First-principles data

| crystal | system | functional | remark | result |
|---|---|---|---|---|
| free pair of neutral rubidium and iodine atoms | lowest electronic state found, relative to the separated-atom limit | scalar-relativistic ωB97M-V | not checked against measurements | interatomic potential at 0.7 Å 992.9 eV; interatomic potential at 0.8 Å 605.2 eV; interatomic potential at 0.9 Å 384.6 eV; interatomic potential at 1 Å 256.0 eV; interatomic potential at 1.1 Å 176.3 eV; interatomic potential at 1.2 Å 123.7 eV |
| free pair of neutral boron and barium atoms | lowest electronic state found, relative to the separated-atom limit | scalar-relativistic Hartree-Fock | not checked against measurements | interatomic potential at 1.6 Å 6.914 eV; interatomic potential at 1.8 Å 3.173 eV; interatomic potential at 2 Å 1.217 eV; interatomic potential at 2.2 Å -0.002 eV |
| free pair of neutral calcium and nickel atoms | lowest electronic state found, relative to the separated-atom limit | scalar-relativistic r²SCAN | not checked against measurements | interatomic potential at 0.5 Å 1047.2 eV; interatomic potential at 0.6 Å 544.9 eV; interatomic potential at 0.7 Å 294.1 eV; interatomic potential at 0.8 Å 168.1 eV; interatomic potential at 0.9 Å 100.5 eV; interatomic potential at 1 Å 61.07 eV |
| free pair of neutral chlorine and strontium atoms | lowest electronic state found, relative to the separated-atom limit | scalar-relativistic MP2 | not checked against measurements | interatomic potential at 2.2 Å -3.253 eV |
| free pair of neutral technetium and bismuth atoms | lowest electronic state found, relative to the separated-atom limit | scalar-relativistic LDA | not checked against measurements | interatomic potential at 0.9 Å 473.9 eV; interatomic potential at 1 Å 301.7 eV; interatomic potential at 1.1 Å 196.6 eV |
| free pair of neutral krypton and tantalum atoms | lowest electronic state found, relative to the separated-atom limit | scalar-relativistic r²SCAN | not checked against measurements; lacks spin-orbit coupling, which matters here | interatomic potential at 1.8 Å 9.146 eV; interatomic potential at 2 Å 4.088 eV; interatomic potential at 2.2 Å 1.791 eV; interatomic potential at 2.4 Å 0.796 eV; interatomic potential at 2.6 Å 0.397 eV; interatomic potential at 2.8 Å 0.204 eV |
| free pair of neutral vanadium and strontium atoms | lowest electronic state found, relative to the separated-atom limit | scalar-relativistic ωB97M-V | not checked against measurements | interatomic potential at 1.2 Å 52.77 eV; interatomic potential at 1.3 Å 34.84 eV; interatomic potential at 1.4 Å 23.13 eV; interatomic potential at 1.5 Å 15.43 eV; interatomic potential at 1.6 Å 10.39 eV; interatomic potential at 1.8 Å 4.715 eV |
| free pair of neutral chromium and krypton atoms | lowest electronic state found, relative to the separated-atom limit | scalar-relativistic PBE0 | not checked against measurements | interatomic potential at 2 Å 2.704 eV; interatomic potential at 2.2 Å 1.306 eV; interatomic potential at 2.4 Å 0.664 eV; interatomic potential at 2.6 Å 0.357 eV; interatomic potential at 2.8 Å 0.202 eV; interatomic potential at 3 Å 0.117 eV |
| an isolated pair of neutral Cl and V atoms | lowest electronic state found, relative to the separate atoms | scalar-relativistic PBE0 | not checked against measurements | interatomic potential at 1.1 Å 45.82 eV; interatomic potential at 1.2 Å 29.32 eV; interatomic potential at 1.3 Å 18.11 eV; interatomic potential at 1.4 Å 10.53 eV; interatomic potential at 1.5 Å 5.384 eV; interatomic potential at 1.6 Å 1.762 eV |
| free pair of neutral fluorine and manganese atoms | lowest electronic state found, relative to the separated-atom limit | scalar-relativistic PBE0 | not checked against measurements | interatomic potential at 0.4 Å 931.8 eV; interatomic potential at 0.45 Å 652.4 eV; interatomic potential at 0.5 Å 460.0 eV; interatomic potential at 0.6 Å 239.4 eV; interatomic potential at 0.7 Å 133.4 eV; interatomic potential at 0.8 Å 79.12 eV |
| free pair of neutral chromium and hafnium atoms | lowest electronic state found, relative to the separated-atom limit | scalar-relativistic ωB97M-V | not checked against measurements; lacks spin-orbit coupling, which matters here | interatomic potential at 1.6 Å 4.659 eV; interatomic potential at 1.8 Å 1.084 eV; interatomic potential at 2 Å 0.086 eV |
| free pair of neutral lithium and zinc atoms | lowest electronic state found, relative to the separated-atom limit | scalar-relativistic CCSD(T) | not checked against measurements | interatomic potential at 2.2 Å 0.372 eV; interatomic potential at 2.4 Å 0.112 eV; interatomic potential at 2.6 Å -0.012 eV |